Simulation summary

## HfTa2Rh5 intermetallic (Pbam, No. 55)
r2SCAN results
450 nm reflectance: 55 %
550 nm reflectance: 54 %
633 nm reflectance: 56 %
650 nm reflectance: 56 %